crystal; symmetry; case; method; result
CoGe2; Cmce; double counting: fixed, bands: pbesol, kelvin: 600; PBEsol+DMFT at 600 K with a fixed double counting; magnetic-ion contribution to the states at the poorer edge of the DMFT gap (0 if there is no gap or a wide band sets it) 0.00 %
Co4Fe8V3O18(PO4)3; C2; -; r²SCAN+U; density 4.20 g/cc
CoGa2O5; R-3m; -; r²SCAN+U; "largest local moment 1.17 μ_B; magnetisation μ_0M 0.00 T; energy of the lowest non-ferromagnetic order relative to the ferromagnetic state -6 meV per magnetic atom"
V9In2Bi (10-12) surface; P-3c1; -; r2SCAN; E_surf 1.86 J m-2